{"formula": "CHC* dissociation into CH* and C* on the Al/Ru-terminated RuAl(110) surface", "xc": "rev-vdW-DF2", "TS bond distance of the cleaving C–C bond [Å]": 2.04, "absolute value of the transition-state imaginary frequency, frozen slab [cm^-1]": 356, "net QTAIM charge on the adsorbate in the transition state [e]": -1.79, "ZPE difference between transition state and initial state [eV]": -0.06}
{"formula": "reaction C2H4* → 2 CH2* on Al/Cu-terminated η2-CuAl(001) (axes b < c < a)", "xc": "rev-vdW-DF2", "remark": "a much lower path may exist", "TS bond distance of the cleaving C–C bond [Å]": 2.14, "absolute value of the transition-state imaginary frequency, frozen slab [cm^-1]": 367, "net QTAIM charge on the adsorbate in the transition state [e]": -1.34, "ZPE difference between transition state and initial state [eV]": -0.07}
{"formula": "reaction C2H6* → 2 CH3* on Mo/Si-terminated tetragonal MoSi2(110)", "xc": "rev-vdW-DF2", "TS bond distance of the cleaving C–C bond [Å]": 2.03, "absolute value of the transition-state imaginary frequency, frozen slab [cm^-1]": 647, "net QTAIM charge on the adsorbate in the transition state [e]": -0.29, "ZPE difference between transition state and initial state [eV]": -0.10}
{"formula": "CH3C* dissociation into CH3* and C* on the Co/Si-terminated CoSi2(110) surface", "xc": "rev-vdW-DF2", "TS bond distance of the cleaving C–C bond [Å]": 2.26, "absolute value of the transition-state imaginary frequency, frozen slab [cm^-1]": 246, "net QTAIM charge on the adsorbate in the transition state [e]": -1.85, "ZPE difference between transition state and initial state [eV]": -0.08}
{"formula": "CHCN(a) → CH(a) + CN(a) at the Al-terminated NiAl(100) surface", "xc": "rev-vdW-DF2", "TS bond distance of the cleaving C–C bond [Å]": 2.23, "absolute value of the transition-state imaginary frequency, frozen slab [cm^-1]": 347, "net QTAIM charge on the adsorbate in the transition state [e]": -2.64, "ZPE difference between transition state and initial state [eV]": -0.09}
{"formula": "the reaction CH3CCHCCH2* → CH2CCH* + CH3C* on Al/Cu-terminated θ-CuAl2(101)", "xc": "rev-vdW-DF2", "remark": "the surface itself rearranges; a much lower path may exist", "TS bond distance of the cleaving C–C bond [Å]": 2.08, "absolute value of the transition-state imaginary frequency, frozen slab [cm^-1]": 185, "net QTAIM charge on the adsorbate in the transition state [e]": -3.70, "ZPE difference between transition state and initial state [eV]": -0.11}
{"formula": "the reaction CH3CO* → CH3* + CO* on Rh(111) precovered with 11.9 O per nm²", "case": "1.01 nm² cell", "xc": "rev-vdW-DF2", "TS bond distance of the cleaving C–C bond [Å]": 1.99, "absolute value of the transition-state imaginary frequency, frozen slab [cm^-1]": 363, "net QTAIM charge on the adsorbate in the transition state [e]": 0.08, "ZPE difference between transition state and initial state [eV]": -0.05}
{"formula": "the reaction CHC* → CH* + C* on Al-terminated D023-ZrAl3(110)", "xc": "rev-vdW-DF2", "remark": "the saddle has no imaginary mode on a rigid slab", "TS bond distance of the cleaving C–C bond [Å]": 2.40, "net QTAIM charge on the adsorbate in the transition state [e]": -3.52, "ZPE difference between transition state and initial state [eV]": -0.05}